Q: What does HSE06 give for a defect pair of Si-site Hf and Si-site As in low quartz (SiO₂) (remark: As_Si–Hf_Si(-1) has rearranged away from the named sites; the host may rearrange around As_Si–Hf_Si(-1))?
A: The M_tot (q = -1) is 0 μ_B.

Q: What does HSE06 give for Sr on Hf's site next to Ta on Hf's site in HfZrO4 [Pc] (an ordered alloy)?
A: The M_tot (q = -1) is 0 μ_B and the M_tot (q = -2) is 1 μ_B.

Q: What does HSE06 give for a defect pair of La-site Si and La-site Hf in hexagonal La₂O₃ [P3̄m1, trigonal] (remark: the host may rearrange around Hf_La–Si_La(0))?
A: The M_tot (q = 0) is 0 μ_B.

Q: What does HSE06 give for a defect pair of Al-site Zr and Al-site Ge in wurtzite AlN (remark: the host may rearrange around Ge_Al–Zr_Al(-2))?
A: The M_tot (q = -2) is 0 μ_B.

Task: estimate the HSE06 result for a defect pair of the O vacancy and Hf-site Ti in o-HfO₂ [Pca2₁, orthorhombic].
Answer: M_tot (q = +2) 0 μ_B, M_tot (q = +1) 1 μ_B, M_tot (q = -1) 1 μ_B, M_tot (q = -2) 2 μ_B and M_tot (q = -4) 2 μ_B

Q: What does HSE06 give for a defect pair of the O vacancy and Zr-site Ga in monoclinic ZrO₂ [P2₁/c, monoclinic]?
A: The M_tot (q = +2) is 1 μ_B, the M_tot (q = +1) is 0 μ_B, the M_tot (q = -1) is 0 μ_B, the M_tot (q = -2) is 1 μ_B and the M_tot (q = -3) is 0 μ_B.

Task: estimate the HSE06 result for Cl on Se's site next to interstitial H in 2H-WSe2 [P63/mmc].
Answer: M_tot (q = +2) 0 μ_B, M_tot (q = +1) 1 μ_B, M_tot (q = 0) 0 μ_B and M_tot (q = -1) 1 μ_B

Q: What does HSE06 give for a defect pair of Al-site Ge and Al-site Ge in alpha-Al₂O₃ (remark: some electrons of Ge_Al–Ge_Al(-4) may be the host's own)?
A: The M_tot (q = -4) is 0 μ_B.